Computed values

r2SCAN+rVV10 gives a surface Al atom (bonded to 3 N; 2.1 Å below the adsorbate-free surface's top heavy atom) beside intact adsorbed GaMe3 on (0001) surface of AlN with three fluorine atoms for every four outermost aluminum atoms (adsorption density 1.00 nm⁻²) (remark: the slab has an unscreened polarization field; at best metastable, as a reacted form is lower; a bond of the surface opens) a shortest bond length Al-N of 1.82 Å and a longest bond length Al-N of 1.83 Å.